Calculated properties

a calculation of effective masses (r²SCAN on HSE06's structure, without spin-orbit coupling) predicts that ordered CdTe0.875S0.125 (F-43m) has a splitting between the top two valence bands at the VBM of 0.00 eV. a calculation of effective masses (r²SCAN on HSE06's structure, without spin-orbit coupling) gives TlKBr4 (Pnna) a splitting between the top two valence bands at the VBM of 0.02 eV. r²SCAN+rVV10 gives SrSbO2Cl (Cmcm) a splitting between the top two valence bands at the VBM of 1.29 eV, a minimum splitting between the top two valence bands near the VBM of 1.05 eV and an energy separation between the VBM and the opposite-spin valence band edge of 0.00 eV. a calculation of effective masses (r²SCAN on HSE06's structure, without spin-orbit coupling) gives Al17O21N3 (P1) a splitting between the top two valence bands at the VBM of 0.26 eV. a calculation of effective masses (r²SCAN on HSE06's structure, without spin-orbit coupling) predicts that NbZrO4F (P222_1) has a splitting between the top two valence bands at the VBM of 0.06 eV. a calculation of effective masses (r²SCAN on HSE06's structure, without spin-orbit coupling) predicts that Tl4SiS4 (Cc) has a splitting between the top two valence bands at the VBM of 0.32 eV. a calculation of effective masses (r²SCAN on HSE06's structure, without spin-orbit coupling) predicts that SnHfO4 (Cmmm) has a splitting between the top two valence bands at the VBM of 0.62 eV. a calculation of effective masses (r²SCAN on HSE06's structure, without spin-orbit coupling) predicts that ordered Ga0.5Al0.5Br2 (Pnna) has a splitting between the top two valence bands at the VBM of 0.16 eV. a calculation of effective masses (r²SCAN on HSE06's structure, without spin-orbit coupling) predicts that ordered Ga0.5Al0.5I2 (Pnna) has a splitting between the top two valence bands at the VBM of 0.11 eV. a calculation of effective masses (r²SCAN on HSE06's structure, without spin-orbit coupling) predicts that SnHf3O8 (P2) has a splitting between the top two valence bands at the VBM of 0.08 eV. a calculation of effective masses (r²SCAN on HSE06's structure, without spin-orbit coupling) gives ordered CdTe0.75S0.25 (R3m) a splitting between the top two valence bands at the VBM of 0.00 eV. a calculation of effective masses (r²SCAN on HSE06's structure, without spin-orbit coupling) gives CuAu-I ordered InGaAs2 (P-4m2) a splitting between the top two valence bands at the VBM of 0.00 eV. a calculation of effective masses (r²SCAN on HSE06's structure, without spin-orbit coupling) predicts that GeS2 (I-42d) has a splitting between the top two valence bands at the VBM of 0.34 eV. a calculation of effective masses (r²SCAN on HSE06's structure, without spin-orbit coupling) predicts that NbCsOBr4 (C2) has a splitting between the top two valence bands at the VBM of 0.21 eV. a calculation of effective masses (r²SCAN on HSE06's structure, without spin-orbit coupling) gives alpha-TaBiO4 a splitting between the top two valence bands at the VBM of 0.07 eV. a calculation of effective masses (r²SCAN on HSE06's structure, without spin-orbit coupling) predicts that K2Nb3Br9 (C2/m) has a splitting between the top two valence bands at the VBM of 0.89 eV. a calculation of effective masses (r²SCAN on HSE06's structure, without spin-orbit coupling) gives B4C (Cm) a splitting between the top two valence bands at the VBM of 1.27 eV. a calculation of effective masses (r²SCAN on HSE06's structure, without spin-orbit coupling) predicts that ordered ZnTe0.25S0.75 (P-43m) has a splitting between the top two valence bands at the VBM of 0.00 eV. a calculation of effective masses (r²SCAN on HSE06+D3's structure, without spin-orbit coupling) predicts that GaTe (R-3m) has a splitting between the top two valence bands at the VBM of 1.35 eV. r²SCAN+rVV10 predicts that Rb3TeSe2 (P-62m) has a splitting between the top two valence bands at the VBM of 0.00 eV, a minimum splitting between the top two valence bands near the VBM of 0.00 eV and an energy separation between the VBM and the opposite-spin valence band edge of 0.00 eV. a calculation of effective masses (r²SCAN on HSE06's structure, without spin-orbit coupling) gives CsZr2As3O12 (R-3c) a splitting between the top two valence bands at the VBM of 0.09 eV.